First-principles data

Ru8Sn (space group I4/mmm, No. 139) was studied in GAM (remark: doubtful: it includes the strain energy of another functional's geometry), where its E_form equals 0.02 eV/atom.
Within HSE06 hybrid DFT, MnFe2MgN (space group P4/mmm, No. 123) (remark: doubtful: it includes the strain energy of another functional's geometry) is found to have an E_form of 0.17 eV/atom.
CoTe5 (space group Cmmm, No. 65) was studied in DFT (PBEsol), where its E_form equals 0.02 eV/atom.
LaHI2 (space group P63/mmc, No. 194) was studied in HSE06+D3(BJ) (remark: doubtful: it includes the strain energy of another functional's geometry), where its E_form equals -1.75 eV/atom.